{"compound": "Al₂Ga₂InAs₂P₃", "space_group": "#8", "method": "DFT-r2SCAN", "computed band gap Eg [eV]": 1.7}
{"compound": "ordered Ge₀.₅Si₀.₅O₂", "space_group": "#14", "system": "(010)-oriented surface, 4.3 Å film", "method": "HSE06@PBE", "electron affinity χ [eV]": 5.1}
{"compound": "molybdenum iron cobalt boride Mo₄FeCoB₄", "space_group": "#83", "system": "gallium incorporated on the boron sublattice, 25% Ga", "method": "LAK", "mean density of states in a window of roughly ±0.4 eV centred on EF [states/eV per atom]": 0.496, "spin polarisation near the Fermi level [%]": -0.50, "total spin moment per cell [μ_B]": 4.169, "maximum local spin moment [μ_B]": 2.751}
{"compound": "CaF2-type platinum dialuminide", "method": "DFT-PBEsol", "a [Å]": 5.893, "crystallographic density Dx [g/cc]": 8.085, "mean nearest-neighbour distance [Å]": 2.552, "minimum atomic pair distance r_min [Å]": 2.552, "experiment": "a = 5.91 Å (fluorite, 298 K), density 7.963 g/cm³ (X-ray)"}
{"compound": "titanium molybdenum silicide Ti₂MoSi₆", "space_group": "#21", "system": "(001)-oriented surface, 6.5 Å film", "method": "DFT-PBEsol", "mean nearest-neighbour distance [Å]": 2.550, "film thickness (nucleus to nucleus) [Å]": 4.381, "minimum atomic pair distance r_min [Å]": 2.538}
{"compound": "GeSe2", "space_group": "I-42d", "system": "(110) surface, 10.7 Å film", "method": "DFT (LDA)", "computed band gap Eg [eV]": 1.3, "experiment": "bulk GeSe2 (amorphous): optical gap 2.18 eV (298 K, Tauc gap)"}
{"compound": "magnesium cadmium zinc selenide Mg₃Cd₂ZnSe₆", "space_group": "#8", "method": "DFT (LDA)", "bulk modulus [GPa]": 59}
{"compound": "HgCd₃STe₃", "space_group": "#160", "method": "DFT-r2SCAN", "volume [Å^3/atom]": 33}
{"compound": "chalcopyrite CdGeP2", "space_group": "I-42d", "method": "GLLB-SC", "reciprocal of the direction-averaged inverse hole effective mass [m_e]": 0.207}
{"compound": "strontium lanthanum copper oxide SrLaCuO₄", "space_group": "#107", "system": "(100)-oriented surface, 9.5 Å film", "method": "DFT (LDA)", "WF [eV]": 4.4}
{"compound": "SnSSe", "space_group": "#8", "system": "two-dimensional crystal, 2 layers", "method": "PBE+D3(BJ)", "mean nearest-neighbour distance [Å]": 2.623, "thickness d from the bottommost to the topmost atom [Å]": 9.212, "average interlayer distance d [Å]": 5.937}
{"compound": "niobium molybdenum selenide NbMoSe₄", "space_group": "#187", "method": "GFN1-xTB (tight binding)", "remark": "doubtful: it relaxed to a cell whose proportions differ from the given one's by over 8%", "mean density of states in a window of roughly ±0.4 eV centred on EF [states/eV per atom]": 0.585}